Simulation summary

[LDA (VWN)] Mo2WTaS8 (P3m1, No. 156) (remark: doubtful): electronic DOS in a window of about ±0.4 eV centered on the Fermi energy = 0.175 states/eV per atom
[DFT (LDA)] Re2SSe3 (P3m1) (remark: doubtful: it includes the strain energy of another functional's geometry): formation energy from the elements = -0.23 eV/atom
[DFT (LDA)] Au2HgSi (P-6m2), at 0.5 GPa: lattice parameter a = 3.754 Å, unit-cell parameter c = 18.61 Å, density = 13.66 g/cm3, mean nearest-neighbour (NN) spacing = 2.632 Å, mean Si-site bond distance (CN = 6) = 2.574 Å
[DFT-PBE] YH2F (P4/mmm, No. 123) (remark: doubtful): mh* (harmonic average over directions) = 0.716 mₑ
[PET-OMat-S (machine-learned potential)] CoNi3GeSi3 (Pm) (remark: without LO-TO splitting): maximum zone-center phonon frequency (no LO-TO splitting) = 402 cm^-1
[GW (G0W0@PBE)] wurtzite GaN (P63mc), +2% uniaxial strain along [1-100], other dimensions held: calculated band gap = 2.33 eV [expt.: unstrained GaN (wurtzite, P63mc): band gap 3.44 eV (300 K)]
[DFT-PBEsol] CuAg5Ge2 (Pm, No. 6), constrained to the Ag5CuSn2 lattice: calculated band gap = 0.00 eV
[DFT-PBEsol] Ge2SSe, sheet, +0.5% biaxial strain in its plane: calculated band gap = 1.08 eV
[DFT-PBE] Ru3Si (Fm-3m, No. 225): calculated band gap = 0.00 eV
[DFT-PBEsol] Cd2Y2RbKAs4 (Cm, No. 8) (remark: doubtful): conduction-band effective mass = 0.33 mₑ
[DFT-PBEsol] FeCuK2H6 (P4/mmm, No. 123): magnetic moment = 0.20 μB per atom
[DFT-PBE] WMoO6, sheet, +2% uniaxial strain in its plane, at right angles to a shortest lattice vector: calculated smallest valence-to-conduction band gap at the same k-point = 2.607 eV